Calculated properties

With scalar-relativistic Hartree-Fock, we obtain for an isolated pair of neutral K and I atoms (lowest electronic state found, relative to the separate atoms) (remark: not checked against measurements) an interatomic potential energy U(r) at r = 0.25 Å of 10378.7 eV, an interatomic potential energy U(r) at r = 0.3 Å of 6809.0 eV, an interatomic potential energy U(r) at r = 0.35 Å of 4597.5 eV, an interatomic potential energy U(r) at r = 0.4 Å of 3237.6 eV, an interatomic potential energy U(r) at r = 0.45 Å of 2364.1 eV and an interatomic potential energy U(r) at r = 0.5 Å of 1779.6 eV.
With TASK on r²SCAN geometries, we obtain for Nb-doped InGaZnO₄ (R3m, 11.1% of Ga sites substituted, 1.4×10²¹ cm⁻³) (crystalline, Ga and Zn in distinct layers, ordered neutral dopants, lattice constants fixed at pristine r2SCAN values, dopant site symmetry m, SOC neglected) (remark: the same calculation in HSE06 missed its lab check; another form is close in energy, and other methods may prefer it) an increase in the optical gap ΔEg,opt (undoped host, rigid bands, equal electron density) of 1.265 eV, a rigid-band conductivity effective mass of the pure host at the same free-electron density of 0.476 m0 and a rigid-band unscreened plasma energy of the pristine host at equal electron density of 1.99 eV.
With r²SCAN+rVV10, we obtain for the tetragonal P42/nmc phase of HfO₂ with Gd (6.25% of cation sites) and Ce (3.12% of cation sites), charge-balanced by vacancies on 1.56% of the O sublattice (zero stress, one Hf₂₉Gd₂CeO₆₃ special quasirandom structure (SQS)) (remark: the tetragonal cell is distorted, and is tetragonal only on average) an effective coordination number of gadolinium of 7.8, a mean Gd bond length of 2.351 Å, an effective coordination number of hafnium of 6.6, a mean Hf bond length of 2.133 Å, an effective coordination number of cerium of 7.8 and a mean Ce bond length of 2.321 Å.
Calculations on the reaction H* + H* → H2(g) (recombinative desorption) at two top atoms that surface each other across a trough (Ge-H and Ge-H) on H/Ge(110) (slab model with a 1.36 nm² lateral cell) with transition-state theory on r²SCAN+rVV10 (remark: this method missed its lab check on barriers) yield a log₁₀ of the first-order rate constant for barrier crossing at 300 °C, in s⁻¹ of -0.5, a log₁₀ of the first-order rate constant for barrier crossing at 400 °C, in s⁻¹ of 1.8 and a log₁₀ of the first-order rate constant for barrier crossing at 500 °C, in s⁻¹ of 3.5.
With r²SCAN, we obtain for an O atom (bonded to 4 Zn; 3.41 Å from the defect) at interstitial H (charge +1; as a hydroxyl; nearest metals Zn at 2.3 Å, In at 2.4 Å, In at 2.5 Å, Zn at 2.6 Å and In at 3.0 Å) in amorphous In-Ga-Zn oxide (In:Ga:Zn = 5:1:6) (remark: not checked against measurements; a learned potential made the glass; without the cell's charged background, about 0.2 eV higher per unit of positive charge; with the core hole its sign may differ) an initial-state ΔBE(O 1s) vs. the O mean in the defect-free film of -0.04 eV and a ΔEB(O 1s, initial state) with respect to the same site in the defect-free cell of 0.12 eV.
With r²SCAN, we obtain for vacancy-assisted diffusion of substitutional arsenic on silicon sites in NiSi₂ in Fm3̄m, No. 225 (path: the lowest for long-range travel) (remark: not checked against measurements) a barrier height for migration of 1.47 eV, a migration volume (positive if pressure raises the barrier) of 3.1 Å^3, a rate of change of the diffusion barrier with equibiaxial tensile strain in the (001) plane, lowest value over orientations of -52 meV/%, a rate of change of the diffusion barrier with equibiaxial tensile strain in the (001) plane, highest value over orientations of 23 meV/%, a minimum strain derivative of the migration barrier over orientations, uniaxial stress along [100] (tensile strain positive) of -30 meV/% and a maximum strain derivative of the migration barrier over orientations, uniaxial stress along [100] (tensile strain positive) of 14 meV/%.
With ωB97M-V//ωB97X-D3(BJ), we obtain for the gas-phase dissociative ionization e⁻ + LuF → Lu⁺ + F + 2 e⁻ (remark: not checked against measurements) a 0 K thermochemical limit for the reaction of 12.61 eV.
With PBE0-D3(BJ)//ωB97X-D3(BJ), we obtain for the gas-phase dissociative ionization e⁻ + As(NMe2)3 → As(NMe2)2 + NMe2⁺ + 2 e⁻ (remark: not checked against measurements; a ground state's spin is unsure; the ion is taken intact, though it has a lower isomer) a 0 K thermochemical limit for the reaction of 10.99 eV.
With r²SCAN+rVV10, we obtain for acetylacetone (enol) adsorbed on 4H-SiC(0001), with one OH on each top Si atom (molecular adsorption, coverage 1.02 nm⁻²) (remark: not checked against measurements; an idealized termination) an Ead (negative values indicate attraction to the surface) of -0.64 eV.
Calculations on the reaction Ru(EtCp)2 → C14H17Ru* + H* (by C-H scission; Ru(EtCp)2 = bis(ethylcyclopentadienyl)ruthenium) at a full inhibitor layer of bis(dimethylamino)dimethylsilane (bound by SiMe2(NMe2)2 → SiC4H12N* + C2H6N*; 1.3 per nm²), less one molecule per cell, on bare W(110) (1.48 nm² cell) with r²SCAN+rVV10 yield a TS bond length of the reacting C–H pair of 1.52 Å, a TS bond length of the reacting H–W pair of 1.83 Å and a TS bond length of the reacting C–W pair of 2.09 Å.
With r²SCAN on HSE06 geometries, we obtain for interstitial tantalum (Taᵢ) in β-Si₃N₄ (charge -2, spin 1/2, about C1 symmetry, nucleus: N with 3 Si at 1.70 to 1.82 Å, 3.25 Å from the atom with the most spin) (remark: a lower, rearranged state exists) a ¹⁴N NQCC of -2.02 MHz and a spin density integrated over the atom's Voronoi cell of 0.028 electrons.
Calculations on polar orthorhombic (Pca21) Hf0.5Zr0.5O2 with Ge on 6.25% of the cation sites (clamped to the polar phase's (001) plane at -3% biaxial strain, in its own lowest orientation, one quasi-random Hf15Zr15Ge2O64 cell) with GGA-PBEsol (remark: not checked against measurements) yield an energy referenced to the polar Pca21 film of -52.2 meV per formula unit.
Calculations on acetylacetone (enol) adsorbed on fluorinated rutile SnO2(110), with 4.7 terminal F and 4.7 bridging F per nm² (molecular adsorption, coverage 0.78 nm⁻²) with r²SCAN+rVV10 (remark: not checked against measurements; depends on the slab's thickness) yield an Ead (negative values indicate attraction to the surface) of -1.02 eV.
With RPBE, we obtain for ZnAg₂Mg in Fm3̄m, No. 225 (remark: not checked against measurements) an electron-phonon coupling parameter of 0.362, a λtr of 0.357 and an ω_log of 9.30 meV.
With HSE06//r²SCAN+rVV10, we obtain for the removal of one surface atom as InCl3(g) on initially bare bixbyite In2O3(111), after adsorbing 5.1 HCl per nm² (1.78 nm² cell) (remark: not checked against measurements; a rebuilt layer, which a real surface needn't reach; an upper bound) an energy of removal at the most favourable site found, using surface ligands where any are needed of 2.90 eV.
With transition-state theory on r²SCAN+rVV10, we obtain for tetrakis(dimethylamido)hafnium adsorbed on a full inhibitor layer of bis(dimethylamino)dimethylsilane (bound by SiMe2(NMe2)2 + H* → SiC4H12N* + C2H7N; 1.8 per nm²) on amorphous Al₂O₃ surface with an OH density of 7.2 nm⁻² (1.11 nm² of surface per supercell) (remark: not checked against measurements; one patch of a glass that a learned potential made; the slab has a lower form; with estimated vibrations) a lg(k_des/s⁻¹), molecular desorption, T = 150 °C of 12.8.
Calculations on barium-doped HfO₂, monoclinic P21/c polymorph, 6.25% cation-site substitution, 3.12% of O sites vacant as compensation (zero stress, one Hf₃₀Ba₂O₆₂ special quasirandom structure (SQS)) with HSE06 on r²SCAN+rVV10 geometries (remark: not checked against measurements) yield a computed energy gap (counting any defect levels) of 5.18 eV.
Calculations on a free-standing 3.06 nm thick (100) film of Al3Sc in Pm-3m (15 atomic layers, both faces Al-terminated, 300 K, current along [010]) with RPBE on rescaled r²SCAN geometries (remark: not checked against measurements) yield a conductance per unit width in the ballistic limit of 20.7 G₀/nm, an area-normalized ballistic conductance of 0.518 ×10¹⁵ S/m², a conductance per unit cross section relative to bulk in the ballistic limit of 0.902 and a conductivity relative to bulk at the same constant relaxation time of 0.877.
Calculations on an O atom (bonded to 2 In and 2 Ga at 2.00 to 2.24 Å) in a-InGaZnO (In:Ga:Zn = 4:1:1) (defect-free quenched configuration #2) with LAK on r²SCAN geometries (remark: such values missed their lab check; a learned potential made the glass) yield a ¹⁷O C_Q of 2.30 MHz.
With ωB97M-V//ωB97X-D3(BJ), we obtain for the dissociative attachment process e + WOBr₂ → O⁻ + WBr₂ in the gas phase (remark: not checked against measurements; a ground state's spin is unsure) a 0 K thermochemical limit for the reaction of 6.10 eV.
With B2GP-PLYP-D3(BJ)//ωB97X-D3(BJ), we obtain for the gas-phase dissociative ionization e⁻ + Rh(acac)(cod) → Rh(cod)⁺ + acac + 2 e⁻ (acac: acetylacetonato, cod: 1,5-cyclooctadiene) (remark: not checked against measurements) a 0 K thermochemical limit for the reaction of 10.46 eV.
With r²SCAN, we obtain for an In atom (bonded to 6 O at 2.11 to 2.37 Å) in amorphous In-Ga-Zn oxide (In:Ga:Zn = 1:1:2) (defect-free, quenched sample 4) (remark: such values missed their lab check, which had only other elements; a learned potential made the glass; the sign means little, as η is near 1) an indium-115 quadrupolar coupling C_Q of -157 MHz and an asymmetry ηQ of the quadrupole coupling tensor of 0.95.
With r²SCAN + Landauer transport, we obtain for the (313) twin in C54-TiSi₂ (cell setting with a < b < c) (remark: this method missed its lab check on pure metals' clean boundaries) a resistance-area product of 1.79 fΩ m², a ⟨R⟩, average electron reflection probability of 53.4 % and an areal Landauer conductance of 0.2983 ×10¹⁵ S/m².
Calculations on Mg on B's site in free-standing monolayer h-BN with HSE (remark: the conduction band edge is a weakly bound state; such values missed their lab check) yield an Ec − ε(0/−) of 3.75 eV.